* F-43m ZnTe(110) on Fm-3m MgS(100): r2SCAN+rVV10 ideal work of separation (W_sep) 0.24 J/m^2, shortest interatomic distance across the interface 3.28 Å, interfacial dipole shift -0.13 eV
* P42/mnm ZnF2(110) on Fm-3m CaF2(110): r2SCAN+rVV10 with HSE06 band edges valence band discontinuity ΔEv (positive if higher in ZnF2) 0.50 eV, conduction band discontinuity ΔEc (positive if higher in ZnF2) -2.84 eV
* tetragonal Ga2AsP(112) [zincblende (110)] with a spinel MgSc2S4(110) overlayer: r2SCAN+rVV10 ideal work of separation (W_sep) 0.66 J/m^2, shortest interatomic distance across the interface 2.35 Å, interfacial dipole shift -0.44 eV
* NiSi0.5Ge0.5(010)//Si0.5Ge0.5(001) interface, Se on Ge/Si site, 1.62×10¹⁴ per cm²: HSE06 hybrid DFT (remark: a nearly equal site gives another shift; an idealized interface; the same calculation in r2SCAN failed its lab check) impurity segregation energy (interface minus bulk Si0.5Ge0.5) -1.38 eV, impurity segregation energy (interface minus bulk NiSi0.5Ge0.5) -0.66 eV, partition energy E_part (in NiSi0.5Ge0.5 − in Si0.5Ge0.5) -0.72 eV, Schottky barrier height change for electrons relative to the clean interface -0.05 eV
* tetragonal ZnGeP2(110) with a rhombohedral As(0001) overlayer: r2SCAN+rVV10 shortest interatomic distance across the interface 2.39 Å, interfacial dipole shift -0.52 eV
* hexagonal Hf2S(0001) on a bixbyite Dy2O3(110) substrate: r2SCAN+rVV10 with HSE06 band edges (remark: this method failed a lab check: a barrier's change between two metals on one substrate; 4f levels left out) ΦBn 0.78 eV, ΦBp 4.72 eV
* Ag3Zr on a-Al2O3: r2SCAN meta-GGA (remark: a learned potential made the glass) Φm,vac (separated metal slab) 3.778 eV, rigid work of separation 1.199 J/m^2
* cubic Sc2O3(110) with a t-HfO2(100) overlayer: r2SCAN+rVV10 ideal work of separation (W_sep) 3.33 J/m^2, shortest interatomic distance across the interface 2.04 Å, interfacial dipole shift 0.26 eV
* Fm-3m CeO2(110) on Pnma CaSnO3(100): r2SCAN+rVV10 with HSE06 band edges valence band discontinuity ΔEv (positive if higher in CeO2) 1.07 eV, conduction band discontinuity ΔEc (positive if higher in CeO2) 0.34 eV
* Si→Sn substitution at the CoSi2(110)/Si(110) junction interface, 1.59×10¹⁴ per cm²: HSE06 hybrid DFT (remark: an idealized interface; the same calculation in r2SCAN failed its lab check) Schottky barrier height change for electrons relative to the clean interface -0.04 eV
* interface between Pt3In and ZnO(0001): r2SCAN meta-GGA specific interfacial energy 0.83 J/m^2
* Au(001) on TiO2(101) (anatase structure): r2SCAN+rVV10 (remark: this method failed a lab check: a work of adhesion's change between two substrates) separation work 0.56 J/m^2, metal–substrate work of adhesion Wa (not exceeding 2σ_metal) 0.56 J/m^2, contact angle θ 127 degrees [experimental value: Au on TiO2: work of adhesion = 0.71 J/m² ((110) face, solid metal particles, ultrahigh vacuum, HRSEM particle shape)]
* tetragonal GeO2(100) with a face-centered cubic Al(100) overlayer: r2SCAN+rVV10 shortest interatomic distance across the interface 1.72 Å, interfacial dipole shift -1.23 eV
* P-4m2 HgCdTe2(001) [zincblende (100)] on Pa-3 ZnSe2(100): r2SCAN+rVV10 ideal work of separation (W_sep) 0.41 J/m^2, shortest interatomic distance across the interface 3.37 Å, interfacial dipole shift -0.20 eV
* Rh(111)/LaOCl(001) interface: r2SCAN+rVV10 (remark: this method failed a lab check: a work of adhesion's change between two substrates) separation work 0.65 J/m^2, metal–substrate work of adhesion Wa (not exceeding 2σ_metal) 0.65 J/m^2, contact angle θ 139 degrees
* cubic CeO2(111)/wurtz-stannite Cu2MgSiSe4(010) interface: r2SCAN+rVV10 with HSE06 band edges valence band discontinuity ΔEv (positive if higher in CeO2) -1.93 eV, conduction band discontinuity ΔEc (positive if higher in CeO2) -0.57 eV
* cubic CoSi2(111) with a trigonal Ca(OH)2(0001) overlayer: r2SCAN+rVV10 (remark: this method missed its lab check) zero-frequency relative permittivity of the film in the normal direction 4.30
* Si/Si0.75Ge0.25(001) heterostructure with Se replacing an interfacial Ge or Si atom, 1.66×10¹⁴ per cm²: r2SCAN meta-GGA (remark: the alloy is an ordered stand-in) relative energy (Si site in the 2nd Si atomic layer vs. main interface site) 0.04 eV, energy of the substitutional solute deep inside the Si region, relative to the primary interface site 0.04 eV
* Immm Nb3B4(001) on Pnma Ni2Ge(100): r2SCAN+rVV10 ideal work of separation (W_sep) 3.93 J/m^2, shortest interatomic distance across the interface 2.14 Å, CPD -0.94 eV
* tetragonal Ta2Si(211) on a cubic ZnTe(100) substrate: r2SCAN+rVV10 with HSE06 band edges (remark: this method failed a lab check: a barrier's change between two metals on one substrate) ΦBn 1.63 eV, ΦBp 0.40 eV
* NiSi(100)/Si(111) interface with interstitial H, 1.3×10¹⁴ per cm²: HSE06 hybrid DFT (remark: an idealized interface; the same calculation in r2SCAN failed its lab check) electron injection barrier at the contact 0.46 eV, valence-band Schottky barrier 0.69 eV
* Bi(0001) on SrO-ended SrTiO3(001) (cubic perovskite structure): r2SCAN+rVV10 (remark: this method failed a lab check: a work of adhesion's change between two substrates) separation work 0.33 J/m^2, metal–substrate work of adhesion Wa (not exceeding 2σ_metal) 0.33 J/m^2, contact angle θ 86 degrees
* antifluorite Na2Te(110) with a tetragonal MoO2(101) overlayer: r2SCAN+rVV10 shortest interatomic distance across the interface 2.28 Å, interfacial dipole shift 0.34 eV
* trigonal CaZn2As2(10-11) with a pyrite CuS2(100) overlayer: r2SCAN+rVV10 shortest interatomic distance across the interface 2.39 Å, interfacial dipole shift 1.01 eV